Crystal	Symmetry	Case	Theory	Remark	Result
single interstitial Ir atom in a-GeSe	-	defect charge 0, energetically preferred site of each cell, arithmetic mean over cells	r2SCAN meta-GGA	not checked against measurements; a learned potential made the glass; charge or spin leaves the guest in some cells; an electronic state is unsure	solution energy (against bulk Ir) -0.65 eV; solution energy (against a free Ir atom) -7.75 eV
aluminum nitride (AlN)	-	P atom occupying a N lattice site, overall spin moment 0 μB when the defect charge is +4, 1 μB when it is +3	HISS	it has rearranged away from the named sites; the same atoms are lower as another defect; an unsure charge correction; this method missed its lab check	transition level above valence band (+4/+3) 0.54 eV; transition level below conduction band (+4/+3) 6.08 eV
Mn diffusion along the symmetrical [1-10] tilt boundary (Σ = 3, (112) boundary plane) in face-centred cubic Cu	-	-	r2SCAN meta-GGA	this method missed its lab check	activation energy including any defect formation (along [1-10]) 1.34 eV; activation energy including any defect formation (along [11-1]) 1.62 eV; activation energy in the easiest direction minus the bulk's -0.55 eV; activation energy in the easiest direction minus the bulk's, plus the segregation energy -0.70 eV
amorphous Ga-Zn oxide (Ga:Zn = 5:1)	-	O atom (bonded to 4 Ga; 2.62 Å from the defect) at an O vacancy holding one H (charge +1; as H on metal; the missing O was bonded to 3 Ga; nearest metals Ga at 1.8 Å, Ga at 1.8 Å, Ga at 2.0 Å, Zn at 2.9 Å and Ga at 3.0 Å)	r2SCAN meta-GGA	not checked against measurements; a learned potential made the glass; without the cell's charged background, about 0.2 eV higher per unit of positive charge; with the core hole its sign may differ	initial-state O 1s binding-energy shift (relative to its element's mean in the defect-free film) 0.33 eV; initial-state O 1s binding-energy shift (relative to the same atom without the defect) 0.00 eV
a-InGaZnO (In:Ga:Zn = 5:1:3)	-	O atom (bonded to 3 In; 3.38 Å from the defect) at an O vacancy with one H 3.8 Å away (charge -1; as H on metal; the missing O was bonded to 1 Ga and 2 Zn; the metals nearest to the vacant site are In at 1.6 Å, In at 1.8 Å, Zn at 1.9 Å, Zn at 3.5 Å and In at 3.6 Å)	r2SCAN meta-GGA	not checked against measurements; a learned potential made the glass; it may ionize in a larger cell; metals trap two of the electrons, and in HSE06 such forms are almost never as stable as charge +1; without the cell's charged background, about 0.2 eV higher per unit of positive charge; with the core hole its sign may differ	initial-state O 1s binding-energy shift (relative to its element's mean in the defect-free film) -0.49 eV; initial-state O 1s binding-energy shift (relative to the same atom without the defect) -0.07 eV
hydroxyl-covered monoclinic HfO2(001) with a bridging OH density of 7.6 × 10¹⁴ cm⁻²	-	Hf atom (in C7H11HfN; bonded to N and 5 C, and to 3 O of the surface) of the adsorbed product of the step O-H* + O-Hf(C5H5)(NMe2)2* → (O)2Hf(C5H5)(NMe2)* + HNMe2 (earlier: HfCp(NMe2)3 binds at O-H and loses NMe2 as HNMe2), surface coverage 0.95 nm⁻²	PBEsol ΔSCF on r2SCAN+rVV10 geometries	not checked against measurements; the product may have lower forms; less sure for a transition metal in a compound	core-level Hf 4f7/2 binding-energy shift (relative to Hf bonded to 3 N and 5 C in gaseous HfCp(NMe2)3) 0.87 eV
isolated Ga adatom on H-passivated Si(111) with one H per top-layer Si atom	-	-	transition-state theory on HSE06//r2SCAN+rVV10 with r2SCAN+rVV10's prefactor	the same calculation in r2SCAN+rVV10 missed its lab check on barriers; the program warned about an electronic state; only a scale, as the barrier is under 3 kT	rate per path of hopping in the easiest direction (25 °C) 1e+11 s⁻¹; rate per path of hopping in the easiest direction (100 °C) 1.8e+11 s⁻¹; rate per path of hopping in the easiest direction (250 °C) 3.4e+11 s⁻¹; rate per path of hopping in the easiest direction (400 °C) 4.8e+11 s⁻¹
bare Mo(110)	-	band of the symmetric Mo-O stretch of O bonded to C and two Mo (mixed with the Mo-C stretch of C bonded to Co, three Mo and O; one mode per cell) at the reacting site after the step CoCp(CO)2 → Co(C5H5)(CO)* + CO*, 1.1 nm² cell	rev-vdW-DF2	such values missed their lab check in r2SCAN+rVV10; the product may have lower forms	harmonic wavenumber 339 cm-1
gallium(III) nitride (GaN)	-	Fe atom occupying a Ga lattice site next to the N self-interstitial, charge +2, spin 2, about C1 symmetry, nucleus: Ga with 4 N at 1.93 to 1.97 Å, 3.19 Å from the atom with the most spin	HSE06 hybrid DFT	may be spin-contaminated; the isotropic part lacks core polarization	principal ⁶⁹Ga hyperfine value (smallest in size) 6.76 MHz; principal ⁶⁹Ga hyperfine value (middle in size) 7.53 MHz; principal ⁶⁹Ga hyperfine value (largest in size) 10.9 MHz
bixbyite In2O3	Ia-3	Sn on In's site next to Zn on In's site, charge +1, spin 1/2, on the In site with 6 O at a mean 2.19 Å and the In site with 6 O at a mean 2.19 Å, about C1 symmetry	HSE06 hybrid DFT	a lower, rearranged state exists	net spin on all the In atoms -0.03 electrons; net spin on all the O atoms 1.02 electrons; net spin on all the Sn atoms 0.00 electrons; net spin on all the Zn atoms 0.00 electrons
[Hf(C2H3O2)2(H2O)4]²⁺(aq)	-	dodecahedral, singlet, ligand bound by 4 carboxyl O; ligand, in any protonation state: acetate	ωB97M-V/SMD//B3LYP-D4 with no outer waters	-	lowest Wiberg bond order from Hf to the ligand's carboxyl O 0.41; highest Wiberg bond order from Hf to the ligand's carboxyl O 0.43; lowest Wiberg bond order from Hf to water 0.40; highest Wiberg bond order from Hf to water 0.44
protonolysis reaction VOCl3(g) + N2H4(g) → VO(NH2NH)Cl2(g) + HCl(g)	-	-	transition-state theory with Eckart tunneling on PBE0-D3(BJ)//ωB97X-D3(BJ)	the same calculation in ωB97M-V missed its lab check on rates; overstated, as the saddle lies below the reactants	log10 of the rate constant in cm³ molecule⁻¹ s⁻¹ (100 °C, high-pressure limit) -12.3; log10 of the rate constant in cm³ molecule⁻¹ s⁻¹ (200 °C, high-pressure limit) -13.0; log10 of the rate constant in cm³ molecule⁻¹ s⁻¹ (300 °C, high-pressure limit) -13.4; log10 of the rate constant in cm³ molecule⁻¹ s⁻¹ (400 °C, high-pressure limit) -13.6